Within GGA-PBEsol, the (010) surface of Ti2SO (Imm2) (6.1 Å film) is found to have an E_surf of 1.64 J m-2.
A (110)-oriented surface of silver (8.5 Å thin film) was studied in SCC-DFTB (tight binding), where its E_surf equals 1.23 J m-2. Experiment gives Ag (Fm-3m) a mean surface energy of 1.14 J/m².
Within PET-OMat-S (machine-learned potential), a (100)-oriented surface of monoclinic Fe2Ni3 (C2/m) (3.6 Å thin film) is found to have an E_surf of 2.31 J m-2.
Within GGA-PBE, the (100) surface of PtPdGe2 (Pmn21) (3.7 Å film) is found to have an E_surf of 0.76 J m-2.
Within SevenNet-0 (machine-learned potential), a (110)-oriented surface of tetragonal LaNi2SiGe (I4mm) (6.2 Å thin film) is found to have an E_surf of 1.06 J m-2.
Within GGA-PBEsol, a (001)-oriented surface of rock-salt lanthanum antimonide (16.1 Å thin film) is found to have an E_surf of 0.58 J m-2.
A (0001)-oriented surface of hexagonal TaSi (P63/mmc) (14.8 Å thin film) was studied in LDA, where its E_surf equals 1.59 J m-2.
Within GGA-PBE, a (110)-oriented surface of cubic double perovskite BYNO (9.0 Å thin film) is found to have an E_surf of 1.19 J m-2.
Within GGA-PBE, a (110)-oriented surface of orthorhombic TiSnSe4 (Imma) (5.2 Å thin film) (remark: doubtful: it includes the strain energy of another functional's geometry) is found to have an E_surf of 0.17 J m-2.
Within CHGNet 0.3.0+D3(BJ) (machine-learned potential), a (10-10)-oriented surface of trigonal rubidium hexafluorostannate (P-3m1) (21.4 Å thin film) is found to have an E_surf of 0.27 J m-2.
A (0001)-oriented surface of rhombohedral AuInSn (R-3m) (22.9 Å thin film) was studied in PBE+D3(BJ) (remark: doubtful: it includes the strain energy of another functional's geometry), where its E_surf equals 0.71 J m-2.
A (11-20)-oriented surface of trigonal InGaP2 (P3m1) (6.0 Å thin film) was studied in PBEsol+D3(BJ) (remark: doubtful: it includes the strain energy of another functional's geometry), where its E_surf equals 0.99 J m-2.